isolated system of one neutral hydrogen atom and one neutral titanium atom, lowest-lying electronic state obtained by scalar-relativistic r²SCAN -> excitation energy from the lowest to the next electron configuration found at 0.7 Å 0.01 eV, excitation energy from the lowest to the next electron configuration found at 0.8 Å 0.01 eV, excitation energy from the lowest to the next electron configuration found at 0.9 Å 0.02 eV, excitation energy from the lowest to the next electron configuration found at 1 Å 0.07 eV, excitation energy from the lowest to the next electron configuration found at 1.1 Å 0.07 eV, excitation energy from the lowest to the next electron configuration found at 1.2 Å 0.06 eV